Simulation summary

[r2SCAN meta-GGA] Al₄AgSr₃ (No. 59): closest Ag–Al contact distance = 2.69 angstrom, d_NN(Al–Al) = 2.69 angstrom, closest Sr–Ag contact distance = 3.09 angstrom
[r2SCAN meta-GGA] Ga₃Sc₁₀Ge₃ (No. 189): spontaneous magnetization = 0.017 T, electron spin polarisation at ε_F = 3 %
[r2SCAN meta-GGA] Zn₃Au₂Ca (No. 191): cell volume per atom = 18.8 Å³ per atom
[r2SCAN meta-GGA] fcc Ho: CIE 1976 lightness = 79, redness (a*) = 1, CIE 1976 b* coordinate = 1, CIELAB chroma C* = 1
[r2SCAN meta-GGA] CuNiY₂ (No. 11): closest Ni–Cu contact distance = 2.61 angstrom, closest Y–Cu contact distance = 2.82 angstrom, closest Y–Ni contact distance = 2.82 angstrom
[r²SCAN+rVV10] Zr₂NpK₃Te₆ (No. 2): neptunium site moment = 3.86 μB, zirconium site moment = 0.56 μB
[r2SCAN meta-GGA] hexagonal MoSi₂: E above hull = 30 meV atom⁻¹, cohesive energy E_c = 5.43 eV atom⁻¹, ρ_calc = 6.33 g cm⁻³; vs experiment: density 6.29 g/cm³ (C40, hexagonal, X-ray)
[r²SCAN+rVV10] CrSb₃S₈ (No. 166): E_form = -0.38 eV atom⁻¹
[r²SCAN+rVV10 shifted to the HSE06 gap] C₁₁H₁₆ClN₅O₂ (No. 9): lowest photon energy with direct absorption coefficient α_dir ≥ 1 μm⁻¹ = 4.88 eV, theoretical E_onset − E_g = 0.07 eV, lowest photon energy with direct absorption coefficient α_dir ≥ 10 μm⁻¹ = 5.01 eV, direct contribution to the absorption coefficient at 589 nm = 0.00 per μm, photovoltaic efficiency limit of a 0.5 μm film from direct optical transitions = 0.0 %
[r²SCAN+rVV10] In₂BaSe₄ (No. 97): average partial charge on barium by Bader partitioning = 1.50 e, average partial charge on indium by Bader partitioning = 1.12 e, average partial charge on selenium by Bader partitioning = -0.93 e
[r2SCAN meta-GGA] CaAsF5 (P21/c): cell volume per atom = 14.3 Å³ per atom
[r2SCAN meta-GGA] AlScLa₂O (No. 123): G-modulus = 36.5 GPa, modulus of elasticity = 93.8 GPa, Poisson ratio = 0.29, ρ_calc = 5.29 g cm⁻³, bulk modulus (K) = 71.0 GPa, universal elastic anisotropy (A_U) = 1.6